First-principles data

At the r²SCAN+rVV10//rev-vdW-DF2 level, the ligand-dissociation step Rh(acac)(CO)* → Rh(acac)* + CO* over Rh(100) (acac: acetylacetonate) (remark: the same calculation in rev-vdW-DF2 missed its lab check) shows an activation energy from the adsorbed reactant of 0.44 eV.
According to r2SCAN meta-GGA, a nearest-neighbor O_N–Y_Al pair in AlN (charge +1, atom: Y with 4 N at 2.14 to 2.87 Å and 1 O at 2.19 Å, part of the defect) has a QTAIM atomic charge of Y in the ground state of 1.98 e.
According to RPBE//r²SCAN+rVV10, the reaction W(CO)6 → W(CO)5* + CO (neutral ligand's displacement) on hydroxylated HfO2 (monoclinic) (-111), 2.3 terminal + 2.3 bridging OH/nm^2 (1.31 nm² supercell) (remark: not checked against measurements; a more strongly bound state lies off this path; the barrier may be largely the molecule's release from another site) has an activation energy with respect to the adsorbed reactant of 1.67 eV and an energetic span δE, max(Ej − Ei) with state j after state i, desorption included of 2.15 eV.
According to rev-vdW-DF2, an ordered monolayer of the amine C4H11N (R-NH2 → RNH2*, R = butyl) on clean Ta(110) single-crystal surface (molecular coverage 5.21 nm⁻², 2 per periodic cell) (remark: not checked against measurements) has an energy of reaction per attached molecule starting from the unfunctionalised substrate and the gas (negative if downhill) of -1.17 eV, an energy change per unit area on reaction of the gas with the uncoated surface (negative if energy is released) of -6.1 eV/nm² and a bare-surface work function Φ0 of 5.00 eV.